When interstitial F in zinc-blende gallium(III) arsenide (space group F-43m, #216) is calculated with DD-RSH-CAM, the shortest F–Ga separation, defect charge +1 is 1.88 Å.
We ran DD-RSH-CAM on F on P's site in zinc-blende GaP (space group F-43m) and found that its shortest F–Ga separation, defect charge +2 is 2.04 Å, its Δr(F) from the lattice site, q = +2 is 0.64 Å, its shortest F–Ga separation, defect charge 0 is 2.00 Å and its Δr(F) from the lattice site, q = 0 is 1.08 Å.